First-principles data

With r²SCAN+rVV10, we obtain for a Mo atom (in Cl4Mo; bonded to 4 Cl, and to 4 Pd of the surface) of the adsorbed product of the step MoCl5 → MoCl4* + Cl* on pristine Pd(111) (coverage = 0.95/nm2) (remark: may be in another magnetic state; the product may have lower forms) a min. Mo-Cl bond distance of 2.40 angstrom, a maximum Mo–Cl bond length of 2.43 angstrom, a d_min(Mo_ads–Pd_surf) of 2.50 angstrom, a longest Mo–Pd(surf) bond length of 3.24 angstrom and a vertical position with respect to the top non-H surface atom prior to adsorption of 1.9 angstrom. Calculations on a Mo atom (bonded to 5 Cl, and to O of the surface) of intact adsorbed MoCl5 on amorphous SiO2 with 4.1 OH per nm² (coverage 0.69 per nm²) with r²SCAN+rVV10 (remark: one small patch, and a learned potential made the glass; the surface is metastable, as it has a lower form) yield a min. Mo-Cl bond distance of 2.23 angstrom, a maximum Mo–Cl bond length of 2.36 angstrom, an interatomic distance of the Mo-O bond (adsorbate to substrate) of 2.23 angstrom and a vertical position with respect to the top non-H surface atom prior to adsorption of 2.1 angstrom.